Calculated properties

N DB (two Si backbonds) + H near the Si2N2O/Si(001) interface, distance from interface 1 into the amorphous Si2N2O: 0.4 Å; hybrid DFT (HSE06) (remark: one site in one model); net spin moment (charge state 0) 0.00 μB
in-plane Se divacancy in free-standing puckered monolayer GeSe; hybrid DFT (HSE06) (remark: the same atoms are lower as another defect; such sites, shapes and spins missed their lab check); net spin moment (charge +2) 0.0 μB; net spin moment (charge +1) 1 μB; net spin moment (charge 0) 0.0 μB; net spin moment (charge -1) 1 μB; net spin moment (charge -2) 0.0 μB
Si vacancy near the interface of SiO2 on 4H-SiC(11-20), 2.2 Å inside the 4H-SiC as measured from interface 2, site with 4 bonds to C; hybrid DFT (HSE06) (remark: one site in one model; the defect moves or rebonds away from this site); net spin moment (charge state 0) 0.00 μB; shortest distance across the vacancy, C-C (charge state 0) 1.60 Å
one N atom on free-standing pristine hexagonal bilayer SiO2, where it lands; r2SCAN+rVV10; net spin moment 3 μB
one Br atom on suspended graphene with a hexagonal hexavacancy whose 6 edge carbons are substituted with N, where it comes down on the surface; HSE06-D3(BJ) on r2SCAN+rVV10 geometries; net spin moment 1 μB
Au_Mo point defect in suspended monolayer 2H-MoTe2; hybrid DFT (HSE06) (remark: may be a broken-symmetry spin state; such sites, shapes and spins missed their lab check); net spin moment (charge -2) 1 μB
interstitial S inside the layer in free-standing monolayer TiS3; hybrid DFT (HSE06) (remark: the same atoms are lower as another defect; such sites, shapes and spins missed their lab check); net spin moment (charge +2) 0.0 μB; net spin moment (charge +1) 1 μB; net spin moment (charge 0) 0.0 μB
regular Si-Si bond near the SiO2/Si(001) interface, site in the amorphous SiO2 film, 0.2 Å off interface 2, bonds to 1 oxygen and 3 silicon; hybrid DFT (HSE06) (remark: one site in one model); net spin moment (charge state 0) 0.00 μB; shortest distance across the vacancy, Si-Si (charge state 0) 2.35 Å
V_O with added N near the a-HfO2/a-In3GaZn2O8 interface, distance from interface 1 into the amorphous In3GaZn2O8: 2.9 Å; hybrid DFT (HSE06) (remark: one site in one model); net spin moment (charge state +2) 1 μB; length of the N atom's shortest bond, to O (charge state +2) 1.356 Å; intrinsic atomic orbital (IAO) charge of the N atom (charge state +2) -0.28 e; largest Hirshfeld spin of one atom, on N (charge state +2) 0.68 μB
one Br atom on free-standing monolayer h-BN with a four-atom hole (one N and its three neighbours) whose 6 rim atoms are replaced by O, where it lands; HSE06-D3(BJ) on r2SCAN+rVV10 geometries; net spin moment 1 μB; calculated gap between the filled and empty levels at Γ (in a periodic sheet of 68 atoms) 1.56 eV
(Sn_Ga + F) near the a-SiO2/a-InGaZnO4 interface (model 2), distance from interface 1 into the amorphous InGaZnO4: 2.5 Å; hybrid DFT (HSE06) (remark: one site in one model); net spin moment (charge state +1) 1 μB; largest Hirshfeld spin of one atom, on Sn (charge state +1) 0.40 μB
V_O with added H near the a-HfO2/a-Al2O3 interface, distance from interface 1 into the amorphous Al2O3: 0.1 Å; hybrid DFT (HSE06) (remark: one site in one model; the passivant doesn't stay bonded at the defect; its depth differs with its charge); net spin moment (charge state +3) 0.00 μB; length of the H atom's shortest bond, to O (charge state +3) 0.975 Å; intrinsic atomic orbital (IAO) charge of the H atom (charge state +3) 0.37 e
Si4O5N2/Si(001) interface with a nearby nitrogen vacancy, within a-Si4O5N2, 4.1 Å beyond interface 1, first shell of 3 Si; hybrid DFT (HSE06) (remark: one site in one model; the defect moves or rebonds away from this site); net spin moment (charge state -1) 0.00 μB; shortest distance across the vacancy, Si-Si (charge state -1) 2.86 Å
single Au adatom on a freestanding 1T-ZrS2 monolayer; hybrid DFT (HSE06) (remark: a carrier spreads over the cell; such sites, shapes and spins missed their lab check); net spin moment (charge 0) 1 μB; distance from the Au atom to its nearest neighbour, S (charge 0) 2.27 Å; height of the Au atom above the sheet's outer atomic plane (charge 0) 0.72 Å; Bader charge of the Au atom (charge 0) 0.07 e
an O vacancy near the interface of amorphous Al2O3 on amorphous In3GaZn2O8, 4.2 Å into the amorphous Al2O3 from interface 2, at a site bonded to 3 Al; hybrid DFT (HSE06) (remark: one site in one model); net spin moment (charge state 0) 0.00 μB; shortest distance across the vacancy, Al-Al (charge state 0) 2.79 Å
Br_Se point defect in suspended monolayer GaSe; hybrid DFT (HSE06) (remark: such sites, shapes and spins missed their lab check); net spin moment (charge +1) 0.0 μB; distance from the Br atom to its nearest neighbour, Ga (charge +1) 2.65 Å; Bader charge of the Br atom (charge +1) -0.55 e; net spin moment (charge 0) 1 μB; distance from the Br atom to its nearest neighbour, Ga (charge 0) 2.52 Å; Bader charge of the Br atom (charge 0) -0.55 e
V_O + 2 H near the a-Al2O3/a-SiO2 interface, distance from interface 1 into the amorphous Al2O3: 0.6 Å; hybrid DFT (HSE06) (remark: one site in one model); net spin moment (charge state +1) 1 μB; largest Hirshfeld spin of one atom, on Al (charge state +1) 0.39 μB
F interstitial near the amorphous HfO2/amorphous InGa3Zn2O8 interface, 0.1 Å from interface 1 in the amorphous HfO2 layer, with 1 Hf and 1 Zn nearest neighbors at charge +1 versus 2 Hf and 1 Zn at charge -1; hybrid DFT (HSE06) (remark: one site in one model); net spin moment (charge state +1) 0.00 μB; length of the F atom's shortest bond, to Zn (charge state +1) 2.083 Å; intrinsic atomic orbital (IAO) charge of the F atom (charge state +1) -0.67 e
N replacing O, plus added H, near the interface of an amorphous Al2O3 layer on amorphous InGaZn4O7, distance from interface 1 into the amorphous InGaZn4O7: 6.4 Å; hybrid DFT (HSE06) (remark: one site in one model); net spin moment (charge state +4) 2 μB; largest Hirshfeld spin of one atom, on N (charge state +4) 1.09 μB
NH3 on S's site in free-standing monolayer 2H-MoS2; hybrid DFT (HSE06) (remark: the same atoms are lower as another defect; such sites, shapes and spins missed their lab check); net spin moment (charge +2) 0.0 μB; net spin moment (charge +1) 1 μB; net spin moment (charge -1) 1 μB
single Bi adatom on a freestanding 1T-SnSe2 monolayer; hybrid DFT (HSE06) (remark: such sites, shapes and spins missed their lab check); net spin moment (charge +2) 1 μB; distance from the Bi atom to its nearest neighbour, Se (charge +2) 2.67 Å; height of the Bi atom above the sheet's outer atomic plane (charge +2) 1.68 Å; Bader charge of the Bi atom (charge +2) 1.08 e; net spin moment (charge +1) 0.0 μB; distance from the Bi atom to its nearest neighbour, Se (charge +1) 2.81 Å
a Ga vacancy with added 3 H near the interface of amorphous Al2O3 on amorphous InGaZnO4, 0.4 Å into the amorphous InGaZnO4 from interface 1; hybrid DFT (HSE06) (remark: one site in one model); net spin moment (charge state +3) 1 μB; largest Hirshfeld spin of one atom, on O (charge state +3) 0.54 μB
Rh_Mo point defect in suspended monolayer 2H-MoSe2; hybrid DFT (HSE06) (remark: may be a broken-symmetry spin state; such sites, shapes and spins missed their lab check); net spin moment (charge 0) 1 μB; net spin moment (charge -1) 0.0 μB; net spin moment (charge -2) 1 μB
N vacancy near the SiO2/Si3N4 interface, within a-Si3N4, 5.0 Å beyond interface 2, first shell of 3 Si; hybrid DFT (HSE06) (remark: one site in one model); net spin moment (charge state -3) 0.00 μB; shortest distance across the vacancy, Si-Si (charge state -3) 2.37 Å
interstitial H near the SiO2/GaN interfaces on both polar faces, 3.9 Å into amorphous SiO2 from interface 2, N face (000-1) of GaN against SiO2, bonded to 1 O at charge +1 and to 1 Ga at charge -1; hybrid DFT (HSE06) (remark: one site in one model); net spin moment (charge state 0) 1 μB; intrinsic atomic orbital (IAO) charge of the H atom (charge state 0) 0.05 e; largest Hirshfeld spin of one atom, on H (charge state 0) 0.82 μB
V_O–N complex near the a-Al2O3/bixbyite In2O3(001) interface, distance from interface 1 into the amorphous Al2O3: 1.2 Å; hybrid DFT (HSE06) (remark: one site in one model); net spin moment (charge state -1) 0.00 μB; length of the N atom's shortest bond, to Al (charge state -1) 1.844 Å; intrinsic atomic orbital (IAO) charge of the N atom (charge state -1) -1.06 e
fluorine atom replacing selenium in a free-standing 1T-HfSe2 monolayer; hybrid DFT (HSE06) (remark: such sites, shapes and spins missed their lab check); net spin moment (charge +1) 0.0 μB; distance from the F atom to its nearest neighbour, Hf (charge +1) 2.18 Å; Bader charge of the F atom (charge +1) -0.83 e
near-interface H_i at the GaN(0001)/pseudomorphic Al0.25Ga0.75N interface, 5.0 Å into the Al0.25Ga0.75N from interface 1, the Ga face, (0001), of GaN against Al0.25Ga0.75N, bonded to 1 N at charge +1, bonded to 1 Al + 2 Ga at charge -1; hybrid DFT (HSE06) (remark: one site in one model); net spin moment (charge state +1) 0.00 μB; length of the H atom's shortest bond, to N (charge state +1) 1.006 Å; intrinsic atomic orbital (IAO) charge of the H atom (charge state +1) 0.25 e
O vacancy with 2 neighboring O replaced by 2 N, near the a-HfO2/a-In2O3 interface, distance from interface 1 into the amorphous HfO2: 5.4 Å; hybrid DFT (HSE06) (remark: one site in one model); net spin moment (charge state +3) 1 μB; largest Hirshfeld spin of one atom, on N (charge state +3) 0.46 μB
Zn_W point defect in suspended monolayer 2H-WS2; hybrid DFT (HSE06) (remark: such sites, shapes and spins missed their lab check); net spin moment (charge +1) 1 μB; distance from the Zn atom to its nearest neighbour, S (charge +1) 2.49 Å; Bader charge of the Zn atom (charge +1) 0.98 e; distance from the Zn atom to its nearest neighbour, S (charge 0) 2.47 Å; Bader charge of the Zn atom (charge 0) 1.00 e; distance from the Zn atom to its nearest neighbour, S (charge -1) 2.48 Å
O interstitial near the amorphous HfO2/amorphous InGaZn4O7 interface, d = 1.2 Å from interface 1 into a-HfO2, bonding: 2 O (q = +2), 2 Hf + 1 Zn (q = -2); hybrid DFT (HSE06) (remark: one site in one model; the defect moves or rebonds away from this site); net spin moment (charge state -2) 0.00 μB; length of the O atom's shortest bond, to Hf (charge state -2) 1.979 Å; intrinsic atomic orbital (IAO) charge of the O atom (charge state -2) -0.87 e
oxygen vacancy near the a-ZrO2/a-Al2O3 interface, site in the amorphous Al2O3 film, 0.3 Å off interface 2, bonds to 1 aluminum and 2 zirconium; hybrid DFT (HSE06) (remark: one site in one model); net spin moment (charge state 0) 0.00 μB; shortest distance across the vacancy, Al-Zr (charge state 0) 3.09 Å